KSn2 (space group Fd-3m) by SevenNet-0 (machine-learned potential) → longitudinal sound speed in the polycrystalline material 3.112 km/s, vt (polycrystal) 1.526 km/s, Debye temperature ΘD from the average sound velocity 159.7 K
FeMo7 (space group Im-3m) by SevenNet-0 (machine-learned potential) → longitudinal sound speed in the polycrystalline material 5.256 km/s, vt (polycrystal) 1.315 km/s, Debye temperature ΘD from the average sound velocity 179.4 K